Crystal; Space group; Theory; Result
niobium boride (NbB2); #141; r2SCAN meta-GGA; "ħω_p 8.08 eV; rms electron group velocity at EF 8.41 ×10⁵ m/s; ρλ 6.56 ×10⁻¹⁶ Ω m²; ħω_p,min 7.78 eV; largest principal plasma frequency 8.22 eV; figure of merit ρλ along the optimal transport axis 6.34 ×10⁻¹⁶ Ω m²"
calcium indium sulfide (CaIn5S8); #216; r²SCAN+rVV10; "ħω_p 2.52 eV; rms electron group velocity at EF 5.28 ×10⁵ m/s; ρλ 41.8 ×10⁻¹⁶ Ω m²"
AgCuGeF6; #163; r2SCAN meta-GGA; "ħω_p 0.50 eV; rms electron group velocity at EF 1.38 ×10⁵ m/s; ρλ 533 ×10⁻¹⁶ Ω m²; ħω_p,min 0.49 eV; largest principal plasma frequency 0.50 eV; figure of merit ρλ along the optimal transport axis 506 ×10⁻¹⁶ Ω m²"
Mn-Fe-Zn compound Mn2FeZn; #99; r2SCAN meta-GGA; "ħω_p 3.21 eV; rms electron group velocity at EF 3.39 ×10⁵ m/s; ρλ 18.9 ×10⁻¹⁶ Ω m²; ħω_p,min 2.38 eV; largest principal plasma frequency 3.56 eV; figure of merit ρλ along the optimal transport axis 14.9 ×10⁻¹⁶ Ω m²"
Hf-V-Cr compound HfVCr4; #216; r2SCAN meta-GGA; "ħω_p 4.44 eV; rms electron group velocity at EF 4.22 ×10⁵ m/s; ρλ 10.9 ×10⁻¹⁶ Ω m²"
Ti-Ru-Cu compound Ti2RuCu; #123; r2SCAN meta-GGA; "ħω_p 4.40 eV; rms electron group velocity at EF 3.28 ×10⁵ m/s; ρλ 9.27 ×10⁻¹⁶ Ω m²; ħω_p,min 4.22 eV; largest principal plasma frequency 4.73 eV; figure of merit ρλ along the optimal transport axis 8.23 ×10⁻¹⁶ Ω m²"
CaAu2GaSn; P4/nmm; r2SCAN meta-GGA; "ħω_p 5.50 eV; rms electron group velocity at EF 7.75 ×10⁵ m/s; ρλ 13.5 ×10⁻¹⁶ Ω m²; ħω_p,min 3.68 eV; largest principal plasma frequency 6.22 eV; figure of merit ρλ along the optimal transport axis 10.5 ×10⁻¹⁶ Ω m²"
yttrium silicide (Y2Si3); #63; r2SCAN meta-GGA; "ħω_p 3.39 eV; rms electron group velocity at EF 4.95 ×10⁵ m/s; ρλ 23.0 ×10⁻¹⁶ Ω m²; ħω_p,min 2.67 eV; largest principal plasma frequency 4.42 eV; figure of merit ρλ along the optimal transport axis 13.9 ×10⁻¹⁶ Ω m²"